Q: What does HSE06-D3(BJ)//r²SCAN+rVV10 give for the etch step Cl2(g) → Cl (on a further Si) + Cl (on a further Si and its neighbour Si), with the surface's Si-Si parted (the first reaction of Cl2 near the C-Si dimer bond of (*Si)2(*SiCl)CCl; C in place of the reacting Si atom) on (100) silicon with a 2×1 dimer reconstruction and every dimer atom singly Cl-terminated (1.18 nm² cell) (remark: its k-points omit Γ, so the gap may be too wide)?
A: The calculated gap of the thin slab with its surface states (before the step) is 1.91 eV, the highest occupied level of the slab (before the step, relative to vacuum) is -6.53 eV, the lowest unoccupied level of the slab (before the step, relative to vacuum) is -4.62 eV, the calculated gap of the thin slab with its surface states (at the transition state) is 1.01 eV and the calculated gap of the thin slab with its surface states (with the products adsorbed) is 1.80 eV.

Q: What does HSE06-D3(BJ)//r²SCAN+rVV10 give for the etch step (*Ge)2GeBr2 + HBr(g) → (*Ge)GeBr3 + *GeH (HBr breaking the Ge-Ge back bond; once the site has reacted with 1 HBr) on (100) germanium with a 2×1 dimer reconstruction and every dimer atom singly Br-terminated (1.28 nm² cell) (remark: includes the strain of a crowded layer; its k-points omit Γ, so the gap may be too wide)?
A: The calculated gap of the thin slab with its surface states (before the step) is 1.62 eV, the highest occupied level of the slab (before the step, relative to vacuum) is -6.30 eV, the lowest unoccupied level of the slab (before the step, relative to vacuum) is -4.67 eV, the calculated gap of the thin slab with its surface states (at the transition state) is 0.92 eV and the calculated gap of the thin slab with its surface states (with the products adsorbed) is 1.74 eV.

Q: What does r²SCAN+rVV10 give for the reaction O-SnMe3* + NH3 → O-SnMe2(NH2)* + CH4 (co-reactant's ligand exchange; following O-H* + SnMe4 → O-SnMe3* + CH4; the grafted Sn is bonded to one O of the surface) on α-cristobalite SiO2(101) surface with 4.9 single silanol groups/nm² (1.63 nm² cell)?
A: The calculated gap of the thin slab with its surface states (before the step) is 5.75 eV and the calculated gap of the thin slab with its surface states (after the step, with any gaseous product gone) is 5.62 eV.

Task: estimate the HSE06-D3(BJ)//r²SCAN+rVV10 result for the etch step *GeF + HF(g) → *GeF-F + H (on 1 O) (HF splitting its H-F bond; once the site has reacted with 1 HF) on pristine (110) facet of rutile-phase GeO2 (1.07 nm² cell) (remark: sensitive to the slab's thickness).
Answer: calculated gap of the thin slab with its surface states (before the step) 3.54 eV, highest occupied level of the slab (before the step, relative to vacuum) -9.10 eV and lowest unoccupied level of the slab (before the step, relative to vacuum) -5.55 eV

Task: estimate the r²SCAN+rVV10 result for the etch step (*N)2(*NH)SiCl + HF(g) + H2O(g) → (*N)2SiClF + *NH2 + H2O(g) (HF breaking the Si-N back bond (to *NH), with H2O as the proton's relay) on β-Si3N4(0001) with 6.0 Cl and 6.0 NH per nm² (1.50 nm² cell) (remark: one edge is a state of the slab's back; the path runs on past a lower adduct).
Answer: calculated gap of the thin slab with its surface states (after the step, with any gaseous product gone) 4.58 eV

Q: What does HSE06-D3(BJ)//r²SCAN+rVV10 give for the reaction H2(g) + Cl* → H* + HCl(g) (exchange with a surface group; the molecule's H atom bonds to the surface group's Cl atom, and the rest of the molecule stays on the surface) at a surface Al atom on otherwise clean AlN(11-20) (a neighbouring N bears H, 1.07 nm² cell) (remark: its k-points omit Γ, so the gap may be too wide)?
A: The calculated gap of the thin slab with its surface states (before the step) is 4.35 eV, the highest occupied level of the slab (before the step, relative to vacuum) is -6.74 eV, the lowest unoccupied level of the slab (before the step, relative to vacuum) is -2.39 eV, the calculated gap of the thin slab with its surface states (after the step, with any gaseous product gone) is 4.14 eV, the highest occupied level of the slab (after the step, with any gaseous product gone, relative to vacuum) is -6.25 eV and the lowest unoccupied level of the slab (after the step, with any gaseous product gone, relative to vacuum) is -2.10 eV.

Task: estimate the HSE06-D3(BJ)//r²SCAN+rVV10 result for the reaction AsH* → As* + H* (decomposition of an adsorbed fragment; the group's H moves to a surface Ge atom that is bonded to its site) bridging neighbouring atoms of two dimers in one row (Ge and Ge) on otherwise clean Si(001)-(2×1) surface whose top layer is Ge (2.36 nm² cell) (remark: its electronic state is in doubt; its k-points omit Γ, so the gap may be too wide).
Answer: calculated gap of the thin slab with its surface states (with the products adsorbed) 0.50 eV

Task: estimate the HSE06-D3(BJ)//r²SCAN+rVV10 result for the reaction O-H* + AlCl3 → O-AlCl2* + HCl (first ligand exchange) on hydroxylated monoclinic HfO2(-111) surface bearing 2.3 terminal OH, 2.3 bridging OH and 2.3 H2O per nm² (1.31 nm² cell) (remark: other bonds change too).
Answer: calculated gap of the thin slab with its surface states (at the transition state) 5.66 eV, calculated gap of the thin slab with its surface states (after the step, with any gaseous product gone) 5.70 eV, highest occupied level of the slab (after the step, with any gaseous product gone, relative to vacuum) -7.80 eV and lowest unoccupied level of the slab (after the step, with any gaseous product gone, relative to vacuum) -2.09 eV